[r²SCAN] La4Pd3Ga [Pmm2, #25]: ⟨q_Bader⟩(La) = 1.34 e, ⟨q_Bader⟩(Pd) = -1.41 e, ⟨q_Bader⟩(Ga) = -1.13 e
[r²SCAN] Cr6GaAs [R-3, #148]: ⟨q_Bader⟩(Cr) = 0.34 e, ⟨q_Bader⟩(Ga) = -0.76 e, ⟨q_Bader⟩(As) = -1.29 e
[r²SCAN] MgCoGa5 [P4/mmm, #123]: ⟨q_Bader⟩(Mg) = 1.63 e, ⟨q_Bader⟩(Co) = -0.57 e, ⟨q_Bader⟩(Ga) = -0.21 e
[r2SCAN+rVV10] C16H18S2 [P-1, #2]: ⟨q_Bader⟩(C) = -0.05 e, ⟨q_Bader⟩(H) = 0.04 e, ⟨q_Bader⟩(S) = 0.04 e
[r²SCAN] V6MoAl [Pm-3, #200]: ⟨q_Bader⟩(V) = 0.30 e, ⟨q_Bader⟩(Mo) = -1.40 e, ⟨q_Bader⟩(Al) = -0.37 e
[r2SCAN+rVV10] CsRhTe2 [R-3m, #166]: ⟨q_Bader⟩(Cs) = 0.71 e, ⟨q_Bader⟩(Rh) = -0.08 e, ⟨q_Bader⟩(Te) = -0.31 e
[r²SCAN] ZrPdP [P-62m, #189]: ⟨q_Bader⟩(Zr) = 1.63 e, ⟨q_Bader⟩(Pd) = -0.53 e, ⟨q_Bader⟩(P) = -1.10 e
[r²SCAN] Rh5Si2B [Pbam]: ⟨q_Bader⟩(Rh) = -0.40 e, ⟨q_Bader⟩(Si) = 0.91 e, ⟨q_Bader⟩(B) = 0.18 e